Compound & Case & Method & Kinetic energy of the departing fragment along the surface normal at t = 172.42 fs [eV] & Kinetic energy of the departing fragment along the surface normal at t = 220.42 fs [eV] & Kinetic energy of the departing fragment along the surface normal at t = 283.32 fs [eV] \\
\hline
originally bare monoclinic HfO2(-111) on which O has been replaced by 2 Br at 0.8 per nm² & recoil ejection of HfBr2 from the surface, Hf at z_top − 1.98 Å (z_top = highest atom), HfBr2 kicked as one unit along the outward normal with its shared ligands, bonded to the surface via 5 Hf-O and 3 Br-Hf, A = 1.31 nm², T = 0 K, 18.18 eV recoil, single trajectory, fragment = kicked atoms + ligands that went with them − any that came off & r2SCAN molecular dynamics & 2.21 & 1.51 & 0.88 \\